formula, symmetry, system, method, remark, result
diamond cubic Si, Fd-3m, "Ga on Si's site next to In on Si's site, charge -1, spin 1/2, about C3v symmetry, nucleus: Si with 4 Si at 2.34 to 2.36 Å, 6.19 Å from the atom with the most spin, mean of 3 alike", DD-PBE0 on HSE06 geometries, the isotropic part lacks core polarization, ²⁹Si isotropic hyperfine coupling constant -13.4 MHz; A_dip(²⁹Si) (A∥ = A_iso + 2A_dip) -3.13 MHz
IrF6(a) + AlH2(a) → IrF5(a) + AlH2F(a) on an Ir(111) surface, -, -, r2SCAN+rVV10//rev-vdW-DF2, this method puts whole depositions too far uphill; a bond is so stretched that an adsorbate may be little more than its pieces, ΔE_r (each adsorbed species calculated separately) -3.41 eV